DFT results

InGaZnO4:Sb (R3m, 25% substitution on the Ga site, [Sb] = 3.1×10²¹ cm⁻³), non-SOC calculation, crystal with distinct Ga and Zn layers, ordered array of charge-neutral dopants, local symmetry Cs, undoped lattice constants from r2SCAN; r2SCAN meta-GGA (remark: not checked against measurements); Ē(Sb p, CB) − E_VBM 3.69 eV; bottom of the Sb p level in the conduction band (above the valence band edge) 3.06 eV; upper bound of the Sb p resonance in the conduction band above the VBM 4.51 eV; filling of the Sb p level in the conduction band 0.0 %; share on Sb of the Sb p level in the conduction band 36 %